Calculated properties

Compound  Method  Remark  log10 kf(200 °C) in s⁻¹  log10 kf(300 °C) in s⁻¹  log10 kf(400 °C) in s⁻¹  300 °C reverse rate constant per site at unit coverages, log10(k/s⁻¹)
CH3NC* → CH2NC* + H* on Ir(111)  harmonic transition-state theory on r2SCAN+rVV10//rev-vdW-DF2  the same calculation in rev-vdW-DF2 missed its lab check on barriers  4.7  5.7  6.4  7.0